Computed values

Within r2SCAN+rVV10, Nb2CSe2 in P63mc is found to have a formation enthalpy of -0.93 eV atom⁻¹.
Within r2SCAN, MgSiP2 in P-4m2 is found to have a formation enthalpy of -0.43 eV atom⁻¹.
W3NiB3 in Cmcm was studied in r2SCAN, where its formation enthalpy equals -0.44 eV atom⁻¹.
YOsAl2 in Cmcm was studied in r2SCAN, where its formation enthalpy equals -0.53 eV atom⁻¹.
Within r2SCAN+rVV10, CsScWO3F4 in P1 is found to have a formation enthalpy of -3.26 eV atom⁻¹.
Within PBEsol, Sc9Sb3N8 in P-3m1, trigonal is found to have a formation enthalpy of -1.73 eV atom⁻¹.
Within r2SCAN+U+rVV10, La10Cu7O22 in Cmmm is found to have a formation enthalpy of -2.70 eV atom⁻¹.
GaMn4Se8 in F-43m, cubic was studied in r2SCAN, where its formation enthalpy equals -0.72 eV atom⁻¹.
AlBiSr2S5 in Pnma, orthorhombic was studied in r2SCAN+rVV10, where its formation enthalpy equals -1.61 eV atom⁻¹.
LuLiO2 in I41/amd, tetragonal was studied in r2SCAN, where its formation enthalpy equals -3.17 eV atom⁻¹.
Within r2SCAN, Bi2Ta4Ti2K in I4/mmm, tetragonal is found to have a formation enthalpy of -0.17 eV atom⁻¹.
Within r2SCAN, La2YThN4 in Imma is found to have a formation enthalpy of -1.71 eV atom⁻¹.